When a neutral V_Ru center in orthorhombic LaAlRu [Imma] (biaxially strained by +2.25% in the (001) plane (ordered-cell indices), supercell of 24 atoms, chemical potentials of the pure elements) is calculated with PET-MAD-S 1.6 (machine-learned potential), the formation energy E_f is 0.97 eV.
When PdNiInSb [Pmn21] is calculated with r²SCAN, the a-axis lattice constant is 3.673 Å, the cell length b is 6.292 Å, the c-axis length is 6.309 Å, the calculated density is 9.150 g/cm3, the ⟨d_NN⟩ is 2.593 Å and the minimum distance between any two atoms is 2.522 Å.
When a (110) film of CoFe (about 8 Å thick) is calculated with RPBE, the magnetization M is 2.24 Bohr magnetons per atom.
When a neutral S_Sb center in ullmannite NiSbS (cell size N_atoms = 24) is calculated with LDA, the density of electronic states g(E) within roughly 0.4 eV on either side of the Fermi level is 0.518 states/eV per atom.
We ran PET-MAD-S 1.6 (machine-learned potential) on orthorhombic Sc₂In₂AlN₅ [Imm2] (remark: without LO-TO splitting) and found that its highest optical phonon frequency at Γ is 690 cm^-1.
When Pb3CdSe2Te2 [C2/m] is calculated with LDA, the theoretical electronic band gap is 0.44 eV.
When a Ga_Ge center in rhombohedral Mg₂SnGeO₆ [R3] (sublattice concentration 1/4) is calculated with PBEsol, the substitutional energy is 1.96 eV.
When a sheet of Bi2TaNbSe8 is calculated with PBE, the WF is 5.44 eV.